Within PBEsol+SOC, Bi3Se4 (space group R-3m) is found to have a density of states within about 0.2 eV of the Fermi level of 0.368 states/eV per atom.
Within DFT-HSE06, ScCdGa (space group P-6m2) is found to have a density of states within about 0.2 eV of the Fermi level of 0.396 states/eV per atom and a mean Fermi velocity of 8.139 10⁵ m/s.
Within DFT-PBEsol, Si5GeSn4 (space group R3m) is found to have a density of states within about 0.2 eV of the Fermi level of 0.029 states/eV per atom.
Within DFT-PBEsol, Ag2S4SbSn (space group P2/m) is found to have a density of states within about 0.2 eV of the Fermi level of 0.207 states/eV per atom.
Within SCAN+rVV10, AlNi8 (space group I4/mmm) is found to have a density of states within about 0.2 eV of the Fermi level of 0.858 states/eV per atom, a spin polarisation near the Fermi level of -56.79 % and a largest spin moment on one atom of 0.561 μB.
Within BLYP, Ag4CuNiSn2 (space group Pm) (+1% uniaxial strain along [100], other dimensions held) (remark: doubtful: it relaxed to a cell whose proportions differ from the given one's by over 8%) is found to have a density of states within about 0.2 eV of the Fermi level of 0.399 states/eV per atom, an energy relative to the unstrained cell of 0.437 meV/atom and a uniaxial stress, positive in tension of 0.622 GPa.
LaCuGa3 (space group I4mm) was studied in TPSS, where its density of states within about 0.2 eV of the Fermi level equals 0.322 states/eV per atom.
PtCu5Al (space group R3m) was studied in DFT-PBEsol, where its density of states within about 0.2 eV of the Fermi level equals 0.356 states/eV per atom.